We ran r2SCAN+rVV10 on zinc-blende LiI (F4̄3m) and found that its incompressibility is 17 GPa. Measurements on LiI (Fm-3m) find a bulk modulus of 19.2 GPa. When Sc₂BaSe₄ (Cmcm) is calculated with r²SCAN, the incompressibility is 60 GPa. We ran r2SCAN+rVV10 on ScTh₂H₆ (P3̄m1) and found that its incompressibility is 90 GPa. When MnLiP (P4/nmm) is calculated with r2SCAN+rVV10, the incompressibility is 55 GPa. When MnBeO₃ (C2/m) is calculated with r2SCAN+U, the incompressibility is 200 GPa. When Tl₄CsI₅ (I4/m) is calculated with r2SCAN+rVV10, the incompressibility is 16 GPa. When NaYHg2O4 (C2/m) is calculated with r²SCAN, the incompressibility is 49 GPa. When Gd2LuPt2 (C2/m) is calculated with r²SCAN, the incompressibility is 71 GPa. We ran r2SCAN+U on MoP₂O₇ (C2) and found that its incompressibility is 128 GPa. We ran r²SCAN on CaPdSb (P63/mmc) and found that its incompressibility is 61 GPa. We ran r²SCAN on Ni₃Fe₂RbAs₂ (R3̄m) and found that its incompressibility is 74 GPa. We ran r²SCAN on ReW₂B₃ (Cmcm) and found that its incompressibility is 363 GPa. When Mg₅Tb (P6/mmm) (ISPIN = 1) is calculated with GGA-PBE, the incompressibility is 38 GPa. When RhAsS (Pca2₁) (ISPIN = 1) is calculated with r²SCAN, the incompressibility is 155 GPa. We ran r²SCAN on Au₂Cu₃Pd (P4/nmm) and found that its incompressibility is 165 GPa. We ran r²SCAN on Zr₄EuS₅ (P6̄m2) and found that its incompressibility is 122 GPa.